[r²SCAN] excess chlorine atom in a-TiSi, mean of all supercells, at the rate-limiting saddle of the lowest-barrier percolating path (remark: a learned potential made the glass): nearest-neighbour distance of Cl = 2.22 Å, chlorine coordination number = 4